First-principles data

| Compound | Symmetry | System | Method | Remark | Result |
|---|---|---|---|---|---|
| SnHg2GeSb3P | P1, no. 1 | - | LDA | - | D(E) averaged from about 0.2 eV below to about 0.2 eV above E_F 0.048 states/eV per atom |
| Hf8NiPd | P4/mmm | -2% uniaxial strain along [110] | r2SCAN | - | average transverse strain 0.786 % |
| PdCo3 | P63/mmc | spins 120° order | PBEsol | - | net spin moment 0.0 Bohr magnetons per atom |
| IrPt9Mg2 | P4/mmm, no. 123 | - | PBEsol+SOC | - | D(E) averaged from about 0.4 eV below to about 0.4 eV above E_F 0.933 states/eV per atom; max. abs. orbital moment on a single atom 0.029 μB |
| TiV2Cr | Fm-3m | - | PBEsol | without LO-TO splitting | maximum zone-center phonon frequency (no LO-TO splitting) 267 cm^-1 |
| Al2AuCuTe4 | I-4, no. 82 | pressurized to 2 GPa | PBEsol | - | mean atomic volume 27 Å³ per atom |
| Sn6Cu3Ag2Pd | P3m1, no. 156 | - | r2SCAN | - | mean atomic volume 20 Å³ per atom |
| CdAg3KC6N6 | P312, no. 149 | - | MS1 | - | heat of formation 0.2 eV/atom |
| AuK3Cs2O2Te | P-4m2, no. 115 | with the lattice vectors of K3Rb2AuO2Te | PBEsol | - | electron effective mass 1.09 m_0 |
| Pb5SnSe6 | P-3m1 | +2% biaxial strain in the (11-20) plane | SevenNet-0 (machine-learned potential) | - | E_strain 4.826 meV/atom; mean biaxial stress (tension positive) 1.265 GPa |
| PbRuO3 | P21/m | at 2 GPa | r2SCAN+D3(BJ) | - | mean atomic volume 13 Å³ per atom |
| C10F8 | P21/c, no. 14 | - | rVV10 | - | electron effective mass 6.42 m_0 |